Simulation summary

## CsSrCO₃F (P6̄m2), +0.75% biaxial strain parallel to (112̄0)
SevenNet-0 (machine-learned potential) results
volume: 18 A^3/atom

## Mg₃CdO₄ (Pmmm), uniaxial strain ∥ [100]: +1.5%, transverse dimensions constant
r²SCAN+D3(BJ) results
strain-induced change in total energy: 2.170 meV/atom
uniaxial stress (+ tensile, − compressive): 4.441 GPa

## BeCdSe2 (C2)
DFT-r2SCAN results
volume: 22 A^3/atom

## CaBeSe₂ (I4̄2d)
DFT-r2SCAN results
density ρ: 3.874 g/cm^3
average nearest-neighbor distance: 2.410 Å
lattice parameter along the a axis: 6.593 Å
unit-cell parameter c: 8.166 Å
⟨d⟩ from the Ca site to its 4 NNs: 2.905 Å